PBEsol run on YGaN2 (P3m1), -1% biaxial strain in the (0001) plane finished: strain normal to the (0001) plane = 1.146 %
PBEsol run on MgMoN2 (P63/mmc), at 12 GPa finished: change in volume = -4.092 %
PBE run on NbRu2Al (#123) finished: density of states within about 0.2 eV of the Fermi level = 0.301 states/eV per atom, mean Fermi velocity = 4.587 10⁵ m/s
vdW-DF-cx run on B1 magnesium sulfide finished: mean electron effective mass = 0.33 m_e